First-principles data

## monoclinic GeVTe6 in C2/m
r2SCAN+rVV10 results
electron mass (along b): 0.33 m_e
electron mass (at 13° from c): 0.38 m_e
electron mass (at 13° from the normal to the bc plane): 1.5 m_e

## Rb3CmO4 in P2/c
r2SCAN results
electron mass (at 12° from [101]): 2.7 m_e
electron mass (along b): 4.5 m_e
electron mass (at 8° from [10−1]): 7.2 m_e

## C6H8Cl2N2O2Zn in Pc
r2SCAN+rVV10 results
electron mass (along b): 8.4 m_e
electron mass (at 25° from [101]): 11 m_e
electron mass (at 14° from [10−1]): 17 m_e

## AuN2Te in P-1
r2SCAN+rVV10 results
electron mass (at 5° from a): 0.29 m_e
electron mass (at 8° from b): 2.0 m_e
electron mass (at 2° from the normal to the ab plane): 21 m_e

## triclinic ZnInAlTeSe3 in P1
r2SCAN+rVV10 results
electron mass (at 10° from [11−1]): 0.17 m_e
electron mass (at 8° from [1−10]): 0.21 m_e
electron mass (at 20° from the normal to the ab plane): 0.23 m_e

## LiMnIn2Br5 in Cmc21
r2SCAN+U+rVV10 results
electron mass (along a): 0.31 m_e
electron mass (along c): 0.55 m_e
electron mass (along b): 11 m_e

## monoclinic ZnCrO3 in C2/c
r2SCAN+U results
electron mass (along b): 4.7 m_e
electron mass (at 2° from c): 5.4 m_e
electron mass (at 2° from the normal to the bc plane): 15 m_e

## orthorhombic Rb2AgMgCl5 in Cmc21
r2SCAN+rVV10 results
electron mass (along a): 0.46 m_e
electron mass (along c): 0.47 m_e
electron mass (along b): 0.57 m_e

## tetragonal Sr2Cu2TeSeF2 in P4mm
r2SCAN results
electron mass (in the ab plane): 0.30 m_e
electron mass (along c): 0.45 m_e

## Na5Nd4Si4O16F in I-4
r2SCAN results
electron mass (in the ab plane): 0.52 m_e
electron mass (along c): 0.56 m_e

## monoclinic Ca2TeO5 in P21/c
r2SCAN results
electron mass (along b): 0.57 m_e
electron mass (at 5° from a): 0.58 m_e
electron mass (at 5° from the normal to the ab plane): 0.78 m_e

## Ba2CrF6 in Cmce
r2SCAN+U results
electron mass (along b): 6.6 m_e
electron mass (along c): 7.4 m_e
electron mass (along a): 12 m_e